Computed values

Formula	Case	Functional	Remark	Slab kinetic energy at 425.1 fs [eV]
adsorbate-free buckled-dimer Si(100)-p(2×2) surface	one impact of a neutral 25 eV Ar atom, incident along the normal, aimed at a point 0.1 Å from the highest Si atom, on a line that passes 0.10 Å from Si at the top and 1.82 Å from Si 1.4 Å below the top, slab at 0 K, depths below the host's highest atom, negative above it	r2SCAN molecular dynamics	one trajectory, not a mean	5.84